Computed values

[GGA-PBEsol] individual ruthenium atom on a bare (0001)-oriented alpha-Al₂O₃ substrate, without surface reaction (remark: the same calculation in r2SCAN+rVV10 missed its lab check): adatom binding energy Eb, free-atom reference (positive = bound) = 2.20 eV
[r2SCAN+rVV10] one Ta atom adsorbed on Si(111) with each topmost Si atom capped by a single H, including reactions with the surface (remark: this method missed its lab check; it reacts with the surface, and a lower structure may well be missing): adatom binding energy Eb, free-atom reference (positive = bound) = 4.74 eV
[GGA-PBEsol] a single In adatom on a free monolayer of MoS2, with one top S in 16 missing, unreacted with the surface (remark: the same calculation in r2SCAN+rVV10 missed its lab check): adatom binding energy Eb, free-atom reference (positive = bound) = 2.56 eV
[r2SCAN+rVV10] single Ag adatom on a WS₂ monolayer, without surface reaction (remark: this method missed its lab check): adatom binding energy Eb, free-atom reference (positive = bound) = 0.70 eV
[GGA-PBEsol] single W adatom on β-Si3N4(10-10) with 4.5 NH2 and 4.5 NH per nm², without surface reaction (remark: the same calculation in r2SCAN+rVV10 missed its lab check; may include a change of the surface itself; rests on an intact structure that is metastable against reacting with the surface): adatom binding energy Eb, free-atom reference (positive = bound) = 1.08 eV
[rev-vdW-DF2] isolated Rh adatom on the bare AlN(101̄0) surface, without surface reaction (remark: the same calculation in r2SCAN+rVV10 missed its lab check): adatom binding energy Eb, free-atom reference (positive = bound) = 3.67 eV
[r2SCAN+rVV10] a single Cu adatom on Ta(110), unreacted with the surface (remark: this method missed its lab check): adatom binding energy Eb, free-atom reference (positive = bound) = 4.09 eV
[RPBE] single gold atom on the TiN(111) surface capped by a full NH monolayer at the lattice sites of the next nitrogen layer, without surface reaction (remark: the same calculation in r2SCAN+rVV10 missed its lab check; an idealized termination): adatom binding energy Eb, free-atom reference (positive = bound) = 1.13 eV
[r2SCAN+rVV10] a single Ag adatom on α-cristobalite SiO2(101) with 4.9 F per nm², unreacted with the surface (remark: this method missed its lab check): adatom binding energy Eb, free-atom reference (positive = bound) = 0.24 eV
[rev-vdW-DF2] isolated Cu adatom on the clean p(2×2) buckled-dimer Ge(100) surface, without surface reaction (remark: the same calculation in r2SCAN+rVV10 missed its lab check; an atom lies within the surface): adatom binding energy Eb, free-atom reference (positive = bound) = 2.59 eV
[RPBE] isolated Pd adatom on clean β-Mo₂N(001), without surface reaction (remark: the same calculation in r2SCAN+rVV10 missed its lab check): adatom binding energy Eb, free-atom reference (positive = bound) = 3.34 eV
[r2SCAN+rVV10] isolated Au adatom on the bare GaN(101̄0) surface, without surface reaction (remark: this method missed its lab check): adatom binding energy Eb, free-atom reference (positive = bound) = 2.30 eV
[GGA-PBEsol] a single Cu adatom on bare tetragonal W2N(001), of the β-Mo2N type, unreacted with the surface (remark: the same calculation in r2SCAN+rVV10 missed its lab check; the surface is metastable, as it has a lower form): adatom binding energy Eb, free-atom reference (positive = bound) = 3.91 eV
[RPBE] isolated Au adatom on H-covered Ru(0001) (1 ML H, fcc sites), without surface reaction (remark: the same calculation in r2SCAN+rVV10 missed its lab check; rests on an intact structure that is metastable against reacting with the surface): adatom binding energy Eb, free-atom reference (positive = bound) = 1.27 eV
[r2SCAN+rVV10] one Mg adatom on bare c-TaN(100) (distorted), without surface reaction (remark: this method missed its lab check; the slab's magnetism may be an artefact; a soft, vacancy-free slab, unlike the real crystal): adatom binding energy Eb, free-atom reference (positive = bound) = 1.33 eV
[GGA-PBEsol] isolated Mo adatom on the bare RuO₂(110) surface, without surface reaction (remark: the same calculation in r2SCAN+rVV10 missed its lab check; includes a change of the slab's own moment; rests on an intact structure that is metastable against reacting with the surface; the slab's magnetism may be an artefact): adatom binding energy Eb, free-atom reference (positive = bound) = 5.42 eV
[rev-vdW-DF2] one aluminum atom adsorbed on a graphene sheet, without surface reaction (remark: the same calculation in r2SCAN+rVV10 missed its lab check): adatom binding energy Eb, free-atom reference (positive = bound) = 1.11 eV
[rev-vdW-DF2] isolated Ir adatom on the bare MgO(100) surface, without surface reaction (remark: the same calculation in r2SCAN+rVV10 missed its lab check): adatom binding energy Eb, free-atom reference (positive = bound) = 2.18 eV
[RPBE] isolated Bi adatom on Co(0001), without surface reaction (remark: the same calculation in r2SCAN+rVV10 missed its lab check): adatom binding energy Eb, free-atom reference (positive = bound) = 2.97 eV
[r2SCAN+rVV10] single Ru adatom on bare rutile TiO2(110), without surface reaction (remark: this method missed its lab check; depends on the slab's thickness): adatom binding energy Eb, free-atom reference (positive = bound) = 2.50 eV
[rev-vdW-DF2] single Pt adatom on bare wurtzite ZnO(10-10), without surface reaction (remark: the same calculation in r2SCAN+rVV10 missed its lab check; the program warned about an electronic state): adatom binding energy Eb, free-atom reference (positive = bound) = 3.02 eV
[GGA-PBEsol] isolated Mn adatom on W(110), without surface reaction (remark: the same calculation in r2SCAN+rVV10 missed its lab check): adatom binding energy Eb, free-atom reference (positive = bound) = 3.91 eV
[r2SCAN+rVV10] isolated Ir adatom on Ti(0001), without surface reaction (remark: this method missed its lab check; the slab's magnetism may be an artefact): adatom binding energy Eb, free-atom reference (positive = bound) = 8.04 eV
[GGA-PBEsol] single Rh atom adsorbed on Mo(110) precovered with a (2×1) half monolayer of O in threefold hollows, including reactions with the surface (remark: the same calculation in r2SCAN+rVV10 missed its lab check; it reacts with the surface, and a lower structure may well be missing): adatom binding energy Eb, free-atom reference (positive = bound) = 5.61 eV